First-principles data

crystal & symmetry & system & functional & remark & result \\
\hline
monoclinic YAl3N4 (yttrium aluminum nitride) & No. 8 & Y-site Au (Au(Y)), ordered phase of the alloy & DD-RSH-CAM & - & nearest-neighbour Au–N distance, charge state +2 2.02 Å; gold displacement from the lattice site in the +2 charge state 0.91 Å; nearest-neighbour Au–N distance, charge state 0 2.11 Å; gold displacement from the lattice site in the 0 charge state 0.19 Å; nearest-neighbour Au–N distance, charge state -1 2.10 Å; gold displacement from the lattice site in the -1 charge state 0.41 Å \\
monoclinic ScAl7N8 (scandium aluminum nitride) & No. 8 & Sc-site Au (Au(Sc)), ordered phase of the alloy & DD-RSH-CAM & this charge state isn't settled & nearest-neighbour Au–N distance, charge state +4 1.90 Å; gold displacement from the lattice site in the +4 charge state 0.85 Å \\